DFT results

free-standing (001) slab of polar orthorhombic (Pca21) ZrO2 with 6 cation layers, polar axis: c, cell: 1x2 (53 Å²), adsorbates: OH⁻ (positive face) and H⁺ (negative face), pairs per cell: 2 by r2SCAN+rVV10 (remark: not checked against measurements; sensitive to the arrangement of H; the k-mesh can miss a band edge) → ionization potential (IP) on the positive-polarization side 6.80 eV, IE of the P⁻ face 5.89 eV, electron affinity (EA) on the face with positive polarisation charge 2.66 eV, electron affinity (negative polarization face) 1.74 eV, theoretical band gap (counting any surface states) 4.1 eV